We ran HISS on a missing oxygen atom near the interface of o-HfO2(100) on a-SiO2 (site in the amorphous SiO2 film, 0.6 Å off interface 1, bonds to 1 hafnium and 1 silicon) (remark: one site in one model; the same calculation in HSE06 missed its lab check) and found that its E_t − E_V (+2/0, o-HfO2) is 4.15 eV.